Relaxed structures from a DFT study of O on N's site at the perfect basal screw dislocation in GaN (P63mc)

They can include metastable forms and reference structures, such as a clean host or a free molecule. Learned potentials proposed many of the starting structures, and made any amorphous part.

The defect in the dipole's cell (Ga288N287O, charge +1), relaxed in r2SCAN:
576
Lattice="16.6421 -15.5336 1.5917 16.5744 15.5336 -1.592 0 0 12.7345" pbc="T T T"
N 23.267 7.454 -0.677
Ga 10.365 8.084 -0.63
N 12.206 7.454 -0.477
Ga 21.427 8.101 -0.51
N 21.435 10.05 -0.492
Ga 12.211 10.669 -0.492
N 21.428 4.88 -0.397
Ga 12.219 5.502 -0.417
N 17.739 7.46 -0.405
Ga 15.898 8.093 -0.399
N 15.901 10.043 -0.404
Ga 17.74 10.682 -0.397
N 15.906 4.867 -0.312
Ga 17.74 5.511 -0.321
N 17.734 12.633 -0.324
Ga 15.897 13.266 -0.302
N 12.204 2.266 -0.183
Ga 21.381 2.933 -0.229
N 17.726 2.276 -0.134
Ga 15.891 2.917 -0.144
N 15.928 -0.316 0.138
Ga 17.755 0.329 0.113
N 21.444 -0.318 0.206
Ga 12.239 0.321 0.182
N 3.857 2.277 0.208
Ga 29.743 2.917 0.198
N 17.767 -2.901 0.324
Ga 15.927 -2.265 0.301
Ga 23.247 0.343 0.287
N 25.982 2.256 0.338
N 12.244 -2.915 0.392
Ga 21.456 -2.273 0.419
N 10.429 -0.32 0.38
Ga 10.412 -2.263 0.536
N 23.297 -2.89 0.623
Ga 7.608 2.906 0.561
N 7.611 4.856 0.61
N 10.402 -5.494 0.658
Ga 23.305 -4.85 0.653
Ga 26.043 5.512 0.652
N 27.011 -5.494 0.932
Ga 6.699 -4.84 0.943
N 9.429 7.446 0.947
Ga 24.199 8.1 0.895
N 6.69 -2.888 0.967
Ga 27.021 -2.269 1.049
N 24.218 4.86 0.999
Ga 9.442 5.491 0.964
Ga 24.2 2.917 1.067
N 20.501 7.466 1.096
Ga 13.135 8.086 1.122
N 13.139 10.037 1.104
Ga 20.504 10.685 1.116
N 28.852 -2.914 1.195
Ga 4.854 -2.266 1.176
N 27.031 -0.318 1.187
N 9.392 2.252 1.244
N 13.148 4.862 1.198
Ga 20.496 5.52 1.196
N 14.976 7.455 1.193
Ga 18.66 8.099 1.18
N 18.664 10.048 1.186
Ga 14.977 10.675 1.189
Ga 6.644 0.354 1.319
N 18.664 4.874 1.278
Ga 14.982 5.504 1.266
N 14.975 12.626 1.274
Ga 18.659 13.27 1.276
N 4.836 -0.315 1.391
N 32.531 -0.316 1.448
Ga 28.845 0.319 1.4
N 20.464 2.276 1.396
Ga 13.135 2.914 1.399
Ga 18.638 2.924 1.439
Ga 1.147 0.33 1.478
N 14.969 2.273 1.463
N 14.992 -13.263 1.721
N 18.683 -0.315 1.732
Ga 14.998 0.324 1.712
Ga 20.502 0.338 1.748
Ga 18.677 -12.61 1.752
N 13.175 -0.32 1.79
N 28.8 2.264 1.774
Ga 4.792 2.929 1.84
N 18.694 -10.66 1.913
Ga 15.016 -10.027 1.924
N 15.007 -2.906 1.908
Ga 18.687 -2.266 1.909
N 13.177 -10.673 1.992
Ga 20.532 -10.02 1.999
N 15.005 -8.079 1.995
Ga 18.691 -7.438 2.009
N 18.694 -5.487 2
Ga 15.007 -4.855 1.996
N 20.527 -2.901 2.01
Ga 13.168 -2.268 1.957
N 24.292 -0.31 2.012
Ga 9.444 0.324 1.962
N 6.588 2.246 2.025
Ga 26.981 2.915 1.959
N 20.531 -8.07 2.094
Ga 13.168 -7.439 2.067
N 13.169 -5.494 2.08
Ga 20.534 -4.855 2.071
N 9.461 -8.08 2.244
N 9.462 -2.901 2.169
Ga 24.245 -2.26 2.225
N 26.991 4.853 2.192
Ga 6.661 5.49 2.192
Ga 24.234 -7.449 2.299
N 24.241 -5.491 2.265
Ga 9.471 -4.849 2.264
N 7.633 -5.484 2.514
Ga 26.078 -4.86 2.511
Ga 7.639 -2.25 2.549
N 23.267 7.45 2.506
N 26.069 -2.904 2.596
N 10.388 4.854 2.596
Ga 23.265 5.502 2.601
Ga 10.366 8.08 2.552
N 12.207 7.451 2.707
Ga 21.429 8.1 2.674
N 21.435 10.05 2.692
Ga 12.212 10.664 2.69
N 3.922 -2.897 2.767
Ga 29.782 -2.274 2.814
N 7.686 -0.307 2.759
Ga 26.051 0.313 2.798
N 23.194 2.246 2.762
Ga 10.377 2.91 2.834
N 21.428 4.879 2.785
Ga 12.22 5.5 2.766
N 17.739 7.46 2.779
Ga 15.899 8.092 2.785
N 15.902 10.042 2.779
Ga 17.74 10.682 2.787
Ga 21.394 2.931 2.946
N 15.906 4.866 2.872
Ga 17.739 5.511 2.864
N 17.736 12.632 2.86
Ga 15.9 13.265 2.881
N 2.075 -0.313 3.044
N 29.781 -0.322 2.974
Ga 3.9 0.342 3.031
N 12.204 2.266 3.002
Ga 15.89 2.917 3.041
Ga 31.608 0.322 3.059
N 17.723 2.276 3.053
N 17.751 -13.258 3.32
Ga 15.922 -12.617 3.331
N 15.926 -0.316 3.322
Ga 17.752 0.329 3.298
N 21.445 -0.319 3.387
Ga 12.239 0.321 3.366
N 3.857 2.277 3.391
Ga 29.74 2.913 3.379
N 15.934 -10.669 3.502
Ga 17.772 -10.024 3.511
N 17.766 -2.902 3.508
Ga 15.926 -2.266 3.485
Ga 23.247 0.349 3.451
N 25.992 2.244 3.543
N 21.46 -10.654 3.592
Ga 12.252 -10.028 3.609
N 17.768 -8.074 3.594
Ga 15.929 -7.44 3.587
N 15.93 -5.491 3.589
Ga 17.769 -4.853 3.583
N 12.244 -2.914 3.576
Ga 21.457 -2.273 3.601
N 10.429 -0.32 3.564
N 12.237 -8.082 3.664
Ga 21.462 -7.443 3.701
N 21.466 -5.488 3.679
Ga 12.242 -4.859 3.677
Ga 10.412 -2.263 3.72
Ga 7.608 2.906 3.745
Ga 10.398 -7.441 3.822
N 10.402 -5.494 3.843
Ga 23.304 -4.852 3.834
N 23.296 -2.893 3.806
N 7.611 4.857 3.794
Ga 26.048 5.495 3.827
N 23.299 -8.088 3.869
N 27.013 -5.5 4.114
Ga 6.699 -4.84 4.128
Ga 9.443 5.491 4.148
N 9.43 7.446 4.132
Ga 24.201 8.093 4.076
N 6.69 -2.888 4.152
Ga 27.024 -2.279 4.225
Ga 24.209 2.91 4.225
N 24.218 4.855 4.179
N 20.502 7.464 4.28
Ga 13.137 8.083 4.305
N 13.141 10.033 4.287
Ga 20.505 10.684 4.3
N 28.855 -2.92 4.378
Ga 4.854 -2.266 4.36
N 27.04 -0.33 4.372
N 9.391 2.252 4.428
N 13.148 4.862 4.383
Ga 20.498 5.518 4.379
N 14.977 7.454 4.377
Ga 18.661 8.098 4.364
N 18.665 10.047 4.371
Ga 14.98 10.673 4.372
Ga 6.643 0.354 4.502
N 18.666 4.873 4.462
Ga 14.983 5.503 4.451
N 14.979 12.623 4.457
Ga 18.659 13.27 4.461
N 4.836 -0.315 4.574
N 32.536 -0.318 4.632
Ga 28.852 0.312 4.582
N 14.97 2.273 4.649
N 20.47 2.275 4.577
Ga 13.135 2.914 4.584
Ga 18.643 2.924 4.622
Ga 1.15 0.329 4.661
N 14.994 -13.264 4.907
Ga 18.677 -12.61 4.935
N 18.684 -0.316 4.915
Ga 14.998 0.324 4.897
Ga 20.504 0.339 4.928
N 13.175 -0.32 4.974
N 28.805 2.257 4.963
Ga 4.792 2.929 5.024
N 18.693 -10.66 5.097
Ga 15.013 -10.029 5.107
N 15.006 -2.907 5.093
Ga 13.168 -2.268 5.141
Ga 18.687 -2.267 5.092
Ga 9.444 0.324 5.146
Ga 26.985 2.905 5.134
N 13.175 -10.676 5.176
Ga 20.532 -10.02 5.182
N 15.004 -8.081 5.179
Ga 13.166 -7.444 5.25
Ga 18.691 -7.438 5.193
N 18.694 -5.487 5.184
Ga 15.006 -4.856 5.18
N 20.527 -2.902 5.193
N 24.296 -0.315 5.194
N 6.588 2.246 5.209
N 20.531 -8.071 5.278
N 13.168 -5.498 5.263
Ga 20.534 -4.856 5.254
N 9.463 -8.09 5.427
N 24.239 -5.495 5.448
Ga 9.471 -4.85 5.448
N 9.462 -2.902 5.353
Ga 24.245 -2.266 5.404
N 26.991 4.843 5.379
Ga 6.661 5.49 5.376
Ga 24.233 -7.452 5.482
N 7.633 -5.489 5.697
Ga 26.078 -4.869 5.691
Ga 7.639 -2.25 5.733
N 23.269 7.446 5.69
Ga 10.365 8.082 5.738
N 26.068 -2.916 5.772
N 10.388 4.855 5.78
Ga 23.269 5.497 5.779
N 7.686 -0.307 5.943
N 23.201 2.245 5.949
N 12.207 7.453 5.891
Ga 21.431 8.097 5.857
N 21.436 10.047 5.876
Ga 12.217 10.657 5.874
N 3.922 -2.898 5.952
Ga 29.787 -2.28 5.994
Ga 26.052 0.301 5.959
Ga 10.377 2.91 6.018
N 21.431 4.878 5.969
Ga 12.22 5.501 5.951
Ga 17.742 5.51 6.048
N 17.74 7.459 5.963
Ga 15.899 8.091 5.969
N 15.902 10.042 5.964
Ga 17.741 10.681 5.971
N 17.736 12.632 6.045
Ga 21.4 2.931 6.126
N 15.908 4.866 6.057
Ga 15.899 13.264 6.066
N 2.075 -0.313 6.229
N 29.79 -0.328 6.156
Ga 3.901 0.342 6.215
Ga 31.616 0.32 6.241
N 12.204 2.266 6.185
N 17.73 2.276 6.238
Ga 15.894 2.916 6.226
N 17.753 -13.258 6.505
Ga 15.924 -12.617 6.513
N 15.929 -0.316 6.506
Ga 17.755 0.329 6.482
N 21.447 -0.321 6.57
Ga 12.239 0.321 6.55
Ga 23.243 0.352 6.618
N 3.857 2.277 6.575
Ga 29.748 2.911 6.558
N 15.933 -10.669 6.685
Ga 17.771 -10.024 6.694
N 17.767 -2.902 6.692
Ga 15.927 -2.266 6.668
N 10.428 -0.32 6.747
N 21.46 -10.654 6.776
Ga 12.251 -10.033 6.792
N 12.236 -8.086 6.849
N 17.767 -8.075 6.778
Ga 15.928 -7.441 6.77
N 15.93 -5.492 6.773
Ga 17.769 -4.853 6.767
N 12.244 -2.916 6.76
Ga 21.455 -2.275 6.783
N 25.996 2.229 6.756
Ga 21.461 -7.443 6.884
N 21.466 -5.488 6.863
Ga 12.242 -4.861 6.86
Ga 10.412 -2.263 6.903
Ga 7.608 2.907 6.929
Ga 10.398 -7.446 7.004
N 10.402 -5.498 7.027
Ga 23.304 -4.857 7.016
N 23.295 -2.896 6.986
N 7.611 4.857 6.978
Ga 26.047 5.493 7.008
N 23.3 -8.087 7.054
N 27.013 -5.495 7.301
Ga 6.7 -4.843 7.311
N 6.69 -2.889 7.335
Ga 9.442 5.492 7.332
N 9.43 7.448 7.316
Ga 24.202 8.091 7.259
Ga 27.033 -2.313 7.389
Ga 24.213 2.909 7.413
N 24.22 4.853 7.364
Ga 4.854 -2.266 7.544
N 27.062 -0.359 7.517
N 20.503 7.461 7.465
Ga 13.136 8.085 7.491
Ga 18.662 8.097 7.548
N 13.139 10.036 7.476
Ga 20.505 10.684 7.483
N 28.863 -2.927 7.56
N 9.391 2.252 7.612
N 13.148 4.863 7.567
N 18.67 4.871 7.647
Ga 14.983 5.504 7.634
Ga 20.503 5.515 7.563
N 14.976 7.455 7.561
N 18.666 10.047 7.555
Ga 14.979 10.673 7.557
N 14.975 12.625 7.642
Ga 18.66 13.27 7.645
Ga 6.643 0.354 7.686
N 4.836 -0.316 7.758
N 32.535 -0.318 7.819
Ga 1.149 0.329 7.846
Ga 28.867 0.303 7.759
N 14.97 2.273 7.831
N 20.486 2.273 7.765
Ga 13.135 2.915 7.767
Ga 18.652 2.922 7.808
N 14.999 -13.266 8.092
Ga 18.677 -12.61 8.119
N 18.689 -0.315 8.099
Ga 14.999 0.324 8.08
Ga 20.511 0.336 8.115
N 13.175 -0.32 8.157
N 28.813 2.247 8.151
Ga 4.793 2.929 8.207
N 18.694 -10.66 8.28
Ga 15.014 -10.03 8.291
N 15.006 -2.908 8.276
Ga 13.169 -2.268 8.324
Ga 18.689 -2.266 8.276
Ga 9.444 0.324 8.33
Ga 27.019 2.911 8.279
N 13.174 -10.68 8.362
Ga 20.532 -10.02 8.366
N 15.004 -8.081 8.363
Ga 13.166 -7.445 8.432
Ga 18.691 -7.438 8.376
N 13.168 -5.499 8.447
N 18.695 -5.487 8.367
Ga 15.006 -4.856 8.363
Ga 20.535 -4.855 8.439
N 20.53 -2.9 8.378
N 24.292 -0.323 8.385
N 6.588 2.246 8.392
N 20.531 -8.071 8.462
N 9.462 -2.903 8.537
N 9.465 -8.095 8.612
N 24.241 -5.488 8.633
Ga 9.471 -4.85 8.63
Ga 24.233 -2.287 8.588
N 26.989 4.828 8.566
Ga 6.661 5.492 8.56
Ga 24.234 -7.449 8.666
N 7.634 -5.491 8.881
Ga 26.08 -4.862 8.88
Ga 7.64 -2.251 8.916
N 23.27 7.446 8.874
Ga 10.365 8.084 8.922
N 26.073 -2.895 8.959
N 10.388 4.855 8.964
Ga 23.271 5.498 8.963
Ga 21.431 8.098 9.041
N 3.922 -2.899 9.135
N 7.686 -0.308 9.127
Ga 26.059 0.131 9.085
Ga 12.219 5.502 9.134
N 12.205 7.454 9.075
N 17.74 7.459 9.146
N 15.901 10.043 9.148
N 21.437 10.048 9.059
Ga 12.211 10.668 9.059
Ga 29.783 -2.278 9.181
N 23.248 2.245 9.161
Ga 10.377 2.911 9.201
N 15.907 4.866 9.239
N 21.438 4.872 9.155
Ga 17.741 5.51 9.231
Ga 15.899 8.092 9.153
Ga 17.74 10.682 9.154
N 17.735 12.632 9.228
N 29.78 -0.325 9.345
Ga 21.413 2.924 9.315
Ga 15.898 13.266 9.25
N 2.076 -0.314 9.413
Ga 3.901 0.342 9.399
Ga 31.61 0.32 9.427
N 12.204 2.266 9.368
N 17.728 2.275 9.418
Ga 15.893 2.917 9.407
N 17.753 -13.258 9.689
Ga 15.926 -12.617 9.699
N 15.929 -0.316 9.689
Ga 12.239 0.321 9.733
Ga 17.756 0.329 9.665
Ga 29.748 2.92 9.749
N 21.457 -0.316 9.755
Ga 23.265 0.343 9.842
N 3.857 2.277 9.759
N 15.934 -10.669 9.869
Ga 17.772 -10.024 9.878
N 12.244 -2.915 9.943
N 17.767 -2.901 9.876
Ga 15.927 -2.266 9.852
N 10.429 -0.32 9.931
N 21.461 -10.654 9.959
Ga 12.253 -10.031 9.977
N 12.235 -8.087 10.032
N 17.768 -8.074 9.961
Ga 15.929 -7.44 9.953
N 15.931 -5.491 9.956
N 21.467 -5.488 10.047
Ga 12.242 -4.859 10.043
Ga 17.769 -4.852 9.95
Ga 21.457 -2.271 9.97
O 26.019 2.338 9.954
Ga 21.462 -7.442 10.068
Ga 10.412 -2.263 10.086
Ga 7.608 2.907 10.112
N 23.3 -8.086 10.237
Ga 10.398 -7.442 10.186
N 10.402 -5.496 10.209
Ga 23.304 -4.854 10.206
N 23.297 -2.894 10.177
N 7.611 4.857 10.161
Ga 26.05 5.501 10.194
Ga 24.2 8.096 10.443
N 27.011 -5.492 10.485
Ga 6.7 -4.842 10.494
N 6.69 -2.889 10.518
Ga 9.442 5.492 10.515
N 9.43 7.447 10.499
Ga 27.022 -2.277 10.6
N 24.222 4.861 10.558
N 20.502 7.462 10.646
N 28.849 -2.91 10.746
Ga 4.854 -2.266 10.727
N 27.011 -0.288 10.715
Ga 24.135 2.943 10.676
N 13.148 4.863 10.75
Ga 20.5 5.516 10.744
N 14.975 7.456 10.744
Ga 13.135 8.088 10.674
Ga 18.661 8.098 10.73
N 13.137 10.04 10.656
N 18.665 10.047 10.738
Ga 14.977 10.676 10.74
Ga 20.504 10.685 10.666
N 9.391 2.252 10.795
N 18.667 4.872 10.829
Ga 14.982 5.505 10.817
N 14.972 12.628 10.825
Ga 18.659 13.27 10.828
N 4.836 -0.316 10.942
Ga 28.845 0.325 10.942
Ga 6.644 0.355 10.869
N 20.476 2.275 10.942
N 32.533 -0.317 11.002
Ga 1.148 0.33 11.03
N 14.969 2.273 11.013
Ga 13.135 2.915 10.95
Ga 18.646 2.923 10.987
N 14.995 -13.264 11.276
Ga 18.678 -12.61 11.303
N 13.175 -0.32 11.34
N 18.688 -0.314 11.282
Ga 14.999 0.324 11.263
Ga 20.51 0.338 11.297
N 28.786 2.27 11.32
Ga 4.793 2.929 11.391
N 13.177 -10.672 11.544
N 18.694 -10.66 11.464
Ga 15.017 -10.026 11.474
Ga 20.532 -10.02 11.55
N 15.005 -8.079 11.546
Ga 15.007 -4.855 11.546
N 15.007 -2.907 11.459
Ga 13.169 -2.268 11.508
Ga 18.688 -2.266 11.46
Ga 9.444 0.324 11.513
N 20.531 -8.07 11.646
Ga 13.168 -7.44 11.614
Ga 18.692 -7.437 11.56
N 13.169 -5.496 11.629
N 18.695 -5.487 11.551
Ga 20.534 -4.855 11.622
N 20.529 -2.9 11.561
N 24.289 -0.303 11.57
N 6.588 2.246 11.576
Ga 27.007 2.962 11.57
N 9.462 -2.901 11.72
N 26.996 4.879 11.749
Ga 6.661 5.491 11.743
N 9.463 -8.089 11.792
N 24.242 -5.489 11.818
Ga 9.471 -4.849 11.814
Ga 24.243 -2.258 11.778
Ga 24.234 -7.448 11.851
N 7.634 -5.488 12.064
Ga 26.078 -4.856 12.064
N 26.07 -2.895 12.147
Ga 7.64 -2.25 12.1
N 10.388 4.854 12.147
Ga 23.262 5.512 12.161
N 3.922 -2.898 12.318
N 7.686 -0.307 12.31
N 23.187 2.25 12.336
Ga 29.78 -2.27 12.366
Ga 26.039 0.323 12.352
Ga 10.377 2.91 12.384
N 29.77 -0.316 12.52
N 2.075 -0.313 12.596
Ga 3.9 0.342 12.582
Ga 31.605 0.322 12.609
N 17.753 -13.258 12.872
Ga 15.926 -12.616 12.882
N 15.934 -10.668 13.052
N 21.461 -10.654 13.143
Ga 17.773 -10.023 13.062
N 17.768 -8.074 13.145
Ga 15.929 -7.439 13.138
N 15.93 -5.49 13.14
Ga 17.769 -4.852 13.134
Ga 12.262 -10.015 13.161
N 12.239 -8.075 13.215
N 21.467 -5.487 13.23
Ga 12.243 -4.86 13.227
Ga 21.462 -7.442 13.252
N 23.3 -8.087 13.421
Ga 10.398 -7.441 13.371
